| Formula | Symmetry | System | Functional | Remark | Result |
|---|---|---|---|---|---|
| LaI2 | - | 2D slab | MACE-MPA-0 (machine-learned potential) | - | E_form -1.59 eV atom⁻¹ |
| SiSSe | P3m1 | - | PBE+D3(BJ) | without LO-TO splitting | maximum zone-center phonon frequency (no LO-TO splitting) 516 cm⁻¹ |
| WO2Cl2 | Pmc2_1 | under uniaxial strain of -2% in the [100] direction | rev-vdW-DF2 | - | energy difference ΔE with respect to the unstrained lattice 1.249 meV atom⁻¹; tension-positive uniaxial stress -0.643 GPa |
| InB3N4 | P-43m | - | MACE-MPA-0 (machine-learned potential) | - | arithmetic mean of the Voigt and Reuss shear moduli 99.16 GPa; isotropic Young's modulus in the Voigt–Reuss–Hill (VRH) scheme 260.0 GPa; elastic constant C11 369.3 GPa; elastic constant C12 159.6 GPa; elastic constant C44 95.55 GPa; ν (Hill average) 0.311 |
| Sn3SiO8 | C2/m | - | HSE06 | - | calculated E_g^dir 3.167 eV |
| Fe2Pt3Ni3 | C2/m | +2% biaxial strain in the (001) plane | PBE | - | distance from Pt to its farthest first-shell neighbor 2.811 angstrom; strain component in the direction normal to (001) -1.526 % |
| rhombohedral MoS2 | - | pressure: 2 GPa | LDA | - | calculated E_g^dir 1.812 eV |
| TiSeTe | - | 2D slab | PET-OMat-S (machine-learned potential) | - | E_form -0.92 eV atom⁻¹ |